wurtzite AlN with Zn on 4.17% of the cation sites and Sn on 4.17% of the cation sites, stress-free, one quasi-random Al44Zn2Sn2N48 cell by hybrid DFT (HSE06) -> static permittivity perpendicular to c (at fixed strain) 8.00, static permittivity along c (at fixed strain) 9.47
amorphous InZnO_x (In/Zn = 2/1), O vacancy (charge +1; the missing O was bonded to 1 In and 2 Zn; nearest metals Zn at 1.8 Å, In at 2.1 Å, Zn at 2.5 Å, In at 3.5 Å and In at 3.5 Å) by hybrid DFT (HSE06) (remark: not checked against measurements; a learned potential made the glass) -> energy relative to the mean of the two neighbouring charge states (positive if this form is never stable) 0.93 eV
alpha-Al2O3 (space group R-3c), C on Al's site next to interstitial O, charge -1 by DFT (r2SCAN) -> Bader charge of O (one atom 3.3 Å from the defect's centre) -1.67 e, Bader charge of O (one atom 4.2 Å from the defect's centre) -1.66 e, Bader charge of O (one atom 4.6 Å from the defect's centre) -1.66 e
Mn-doped (10-13)[1-210] symmetric tilt GB in hcp Ru, solute coverage of one atom per 0.67 nm² by DFT-PBEsol (remark: only its sign in r2SCAN was checked against measurements) -> Rice-Wang change in the work of separation per solute atom (negative if embrittling) (solute left where the cleavage finds it) -0.16 eV
[MoO2(H2PO4)2(OH)(H2O)]⁻ anion in water, octahedral, singlet, ligand bound by 2 phosphoryl O, protonated at phosphoryl O ×4; ligand, in any protonation state: phosphate by B3LYP-D4/C-PCM with 12 explicit outer waters -> mean bond length from Mo to the ligand's phosphoryl O 2.066 Å, mean bond length from Mo to oxo 1.712 Å, mean bond length from Mo to hydroxide 1.920 Å, mean bond length from Mo to water 2.341 Å, number of hydrogen bonds donated to the outer waters 5, number of hydrogen bonds accepted from the outer waters 6
reaction AlH3(N(CH3)3)* → AlH3* + N(CH3)3* on Al-terminated RuAl(100) precovered with 1.9 tmm per nm², 1.07 nm² cell, tmm: trimethylenemethane by optB88-vdW//rev-vdW-DF2 (remark: the same calculation in rev-vdW-DF2 missed its lab check on clean surfaces' barriers; no saddle was found on the path) -> energy of the proposed path's top above the adsorbed reactant 0.92 eV, energy of the proposed path's top relative to the gas-phase reactant -1.25 eV, energy of the proposed path's top less that on the clean surface, both relative to the gas 0.08 eV
Si-terminated NbSi2(10-12) with one Nb atom 3.3 Å below the surface replaced by Ag by rev-vdW-DF2 -> height of Ag above the clean surface's top atoms -3.39 Å, displacement of Ag from the lattice site 0.11 Å, distance from Ag to the nearest Si 2.59 Å, distance from Ag to the nearest Nb 3.15 Å, Bader charge of Ag -0.31 e, largest displacement of a host atom 0.17 Å
HfB12 (space group Fm-3m), r2SCAN structure by r2SCAN + Boltzmann transport with a constant mean free path (remark: not checked against measurements) -> transverse orbital magnetoresistance Δρ/ρ (averaged over three axes, with field times mean free path at 100 T nm) 0.27 %, transverse orbital magnetoresistance Δρ/ρ (averaged over three axes, with field times mean free path at 1000 T nm) 12 %, longitudinal orbital magnetoresistance Δρ/ρ (averaged over three axes, with field times mean free path at 100 T nm) 0.13 %, longitudinal orbital magnetoresistance Δρ/ρ (averaged over three axes, with field times mean free path at 1000 T nm) 5.3 %
amorphous organosilicate dielectric (SiCOH) with a CH2 bridge fraction of 0.25 (model composition Si32C16O48H32), reaction Si-O + NH3 → Si-NH2 + H-O of one molecule with one Si-O bond, one bond selected for low ETS, r = 1.62 Å, CN(attacked Si) = 4 O, CN(leaving O) = 2 Si, θ(Si–O–Si) = 135° by r2SCAN+rVV10 (remark: the glass is a bond-switching model) -> zero-point correction to the energy of the molecule beside the bond before it reacts (relative to the free gas and the empty glass) 0.13 eV, zero-point correction to the transition-state energy (relative to the free gas and the empty glass) 0.04 eV, zero-point correction to the reaction energy (from the free gas and the empty glass) 0.08 eV
reaction W(C6H6)2(g) + 2 SiH3CH3(g) → WSi2(s) + 7 C2H2(g) + 5 H2(g) by RPBE//rev-vdW-DF2 (remark: this method missed its lab check, putting depositions too far uphill) -> electronic reaction energy 13.28 eV, reaction free energy with each gas at 1 bar (200 °C) 5.91 eV, reaction free energy with each gas at 1 bar (300 °C) 4.59 eV, reaction free energy with each gas at 1 bar (400 °C) 3.25 eV
the reaction TiI* + H* → Ti* + HI* on Al-terminated Al3Ti(110) by optB88-vdW//rev-vdW-DF2 (remark: this method puts whole depositions too far uphill) -> reaction energy (each species adsorbed separately) 2.21 eV
rutile TiO2 (space group P42/mnm), Al on Ti's site, charge 0, spin 1/2, about C1 symmetry, nucleus: Al with 6 O at 1.87 to 1.95 Å, part of the defect, 1.95 Å from the atom with the most spin by hybrid DFT (HSE06) (remark: the isotropic part lacks core polarization) -> isotropic ²⁷Al hyperfine coupling a -18.6 MHz, axial ²⁷Al hyperfine coupling b (A∥ = a + 2b) 1.07 MHz